Computed values

orthorhombic ordered Al0.25In0.5Ga0.25Te (I222)
functional: AM05
remark: doubtful: the cell and its end members may not have kept one structure
ΔE_mix vs. I-42m In3GaTe4 and I-42m Al3GaTe4: 61.36 meV per atom